DFT results

RuInO4 (P2/c), (001) surface, 7.8 Å film by HSEsol (remark: not the ground state) => calculated bandgap 1.67 eV
intermetallic TaWAu (P4/nmm), (100) slab, 4.9 Å film by DFT-HSE06 => calculated bandgap 0.00 eV